Crystal, Symmetry, System, Method, Result
Hf2NiC, Cmcm, "(110) surface, 16.4 Å film", PBEsol, density of states within about 0.2 eV of the Fermi level 0.544 states/eV per atom
Al3GaS6, Cm, -, SevenNet-0 (machine-learned potential), shear modulus (Hill average) 15.37 GPa; Young's modulus (Hill average) 38.96 GPa; highest zone-centre vibration of the computed cell 477.2 cm⁻¹; energy of mixing from Ga2S3 and Al2S3 in the I41md structure 0.892 meV/atom; Poisson's ratio (Hill average) 0.268; longitudinal speed of sound in a polycrystal 4.609 km/s